At the HSE06 level, the BiIn3Se6(010) surface (space group P21/m, no. 11) (4.1 Å slab) shows an ionization energy of 6.22 eV.
At the HSE06 level, RbMgSb (space group P4/nmm, no. 129) shows a theoretical smallest direct gap of 1.693 eV and a hole mass (harmonic mean over directions) of 0.511 m_e.
At the r²SCAN level, Cd3AlGa2As3Se3 (space group Cm, no. 8) shows an energy of formation of -0.60 eV/atom.
At the vdW-DF-C09 level, HgTl4S2 (space group P-1) shows a theoretical band gap of 0.26 eV.
According to HSE06, the Mg2Ag2In(100) surface (space group P4/mbm, no. 127) (3.8 Å slab) has a theoretical band gap of 0.00 eV.
According to HSE06, a (110) film of YAu2In (about 7 Å thick, with Ag for the outermost Au) (remark: doubtful) has a work function of 3.87 eV.
At the PBEsol level, InAl2P2As (space group Cm) shows an energy of formation of -0.42 eV/atom.
At the r²SCAN level, the neutral Te vacancy in rocksalt lead telluride (cell size N_atoms = 32) shows a theoretical widest gap near the Fermi level of 0.569 eV and a theoretical gap between filled and empty levels of 0.569 eV. Measurements on undoped PbTe (rock salt, Fm-3m) find a band gap of 0.31 eV (300 K).